DFT results

crystal  symmetry  method  remark  ΔE_mix vs. Cmmm ScZn4Ga2 and Cmmm LaZn4Ga2 [meV per atom]
Ga4 La1 Sc1 Zn8  C2/m  SOGGA  doubtful: it includes the strain energy of another functional's geometry  12.70